DFT results

[DFT-HSE06] Sr3SiO5 in P4/ncc, Ga substituting for Si, 1 in 4 (remark: doubtful: the run may have ended in a false, metastable or unconverged electronic or spin state): calculated widest gap in the density of states around E_F = 5.040 eV, calculated HOMO-LUMO gap = 0.000 eV, maximum atom-resolved spin moment = 0.260 μ_B
[PBE0] tetragonal GaLiSe4Zn2 in I-42m, #121, Ti dopant on a Ga site (TiGa), 1 in 4 (remark: doubtful): calculated widest gap in the density of states around E_F = 2.693 eV